{"formula": "fourth intermediate in the aqueous cleavage of the Si-N bond of Si(NH2)2(OH)-N(SiH3)2 (a cluster model of silicon nitride) by H3PO4 with H3O⁺", "case": "3 further explicit waters, etchant at 1 mol/L, its parts already together, associative path; at this point: adduct", "xc": "B3LYP-D4/C-PCM", "Si–N(leaving group) distance [Å]": 2.000}
{"formula": "second intermediate in the aqueous cleavage of the Si-N bond of SiF₃-NHSi(OH)₃ (a cluster model of silicon nitride) by water", "case": "3 further explicit waters, in pure water, associative path; at this point: adduct", "xc": "B3LYP-D4/C-PCM", "Si–N(leaving group) distance [Å]": 1.726, "Si–O bond distance (new bond) [Å]": 1.698, "angle between the newly bound group and the leaving group at the reaction center [deg]": 123}
{"formula": "third transition state for cleavage of the Si–N bond in the SiCN cluster model SiF₃-N(CH₃)SiH₃ by OH⁻ in aqueous solution", "case": "3 further explicit waters, etchant at 1 mol/L, associative path; at this point: H transfer", "xc": "B3LYP-D4/C-PCM", "Si–N(leaving group) distance [Å]": 2.026, "magnitude of the imaginary wavenumber [cm⁻¹]": 252}
{"formula": "the second transition state in the aqueous cleavage of the Si-N bond of Si(NH2)2(OH)-N(SiH3)2 (a cluster model of silicon nitride) by F⁻ with NH4⁺", "case": "3 further explicit waters, etchant at 1 mol/L, its parts already together, associative path; at this point: H transfer", "xc": "B3LYP-D4/C-PCM", "Si–N(leaving group) distance [Å]": 1.753, "magnitude of the imaginary wavenumber [cm⁻¹]": 996}
{"formula": "the first transition state in the aqueous cleavage of the Si-N bond of Si(NH2)3-NH2 (a cluster model of silicon nitride) by acid hydrolysis with H3O⁺", "case": "6 further explicit waters, etchant at 1 mol/L, associative path; at this point: Si-O forms", "xc": "B3LYP-D4/C-PCM", "Si–N(leaving group) distance [Å]": 1.846, "magnitude of the imaginary wavenumber [cm⁻¹]": 40, "Si-O distance (forming bond) [Å]": 2.579, "∠(incoming group···central atom–leaving group) [deg]": 178}
{"formula": "first intermediate in the aqueous cleavage of the Si-N bond of SiF2-NH in the ring SiF2NH(SiH2NH) (a cluster model of silicon nitride) by HF", "case": "3 further explicit waters, etchant at 1 mol/L, associative path; at this point: adduct", "xc": "B3LYP-D4/C-PCM", "Si–N(leaving group) distance [Å]": 1.777}
{"formula": "fourth intermediate in the aqueous cleavage of the Si-N bond of Si(NH2)2F-N(SiH3)2 (a cluster model of silicon nitride) by HO2⁻ (keeping its O-O bond)", "case": "3 further explicit waters, etchant at 1 mol/L, associative path; at this point: adduct", "xc": "B3LYP-D4/C-PCM", "Si–N(leaving group) distance [Å]": 1.843}
{"formula": "second saddle point along the reaction coordinate for Si–N cleavage by H₂F₃⁻ in water (SiCN modeled as a Si(CH₃)(OH)₂-NHSiH₃ cluster)", "case": "3 further explicit waters, etchant at 1 mol/L, associative path; at this point: Si-N breaks", "xc": "B3LYP-D4/C-PCM", "Si–N(leaving group) distance [Å]": 2.440, "magnitude of the imaginary wavenumber [cm⁻¹]": 136}
{"formula": "TS3 of aqueous Si-N bond cleavage in Si(NH₂)₃-NH₂ (a silicon nitride cluster model) by F⁻", "case": "6 further explicit waters, etchant at 1 mol/L, associative path; at this point: Si-N breaks", "xc": "B3LYP-D4/C-PCM", "Si–N(leaving group) distance [Å]": 2.881, "magnitude of the imaginary wavenumber [cm⁻¹]": 85}
{"formula": "the second intermediate in the aqueous cleavage of the Si-N bond of Si(NH2)2(OH)-NHSiH3 (a cluster model of silicon nitride) by HF2⁻", "case": "1 further explicit water, etchant at 1 mol/L, associative path; at this point: adduct", "xc": "B3LYP-D4/C-PCM", "Si–N(leaving group) distance [Å]": 1.816, "Si–F bond distance (new bond) [Å]": 1.744, "angle between the newly bound group and the leaving group at the reaction center [deg]": 88}
{"formula": "TS1 for aqueous HF₂⁻/NH₄⁺ cleavage of the Si-N bond in the silicon nitride cluster Si(NHSiH₃)₂(NH₂)-NH₂", "case": "3 further explicit waters, etchant at 1 mol/L, its parts already together, associative path; at this point: Si-F forms", "xc": "B3LYP-D4/C-PCM", "Si–N(leaving group) distance [Å]": 1.854, "magnitude of the imaginary wavenumber [cm⁻¹]": 114, "Si-F distance (forming bond) [Å]": 2.275, "∠(incoming group···central atom–leaving group) [deg]": 77}
{"formula": "Si(NH₂)₂(OH)-NHSiH₃ cluster (model of silicon nitride) at the second transition state of aqueous Si-N cleavage by F⁻", "case": "2 further explicit waters, etchant at 1 mol/L, associative path; at this point: H transfer", "xc": "B3LYP-D4/C-PCM", "Si–N(leaving group) distance [Å]": 1.945, "magnitude of the imaginary wavenumber [cm⁻¹]": 852}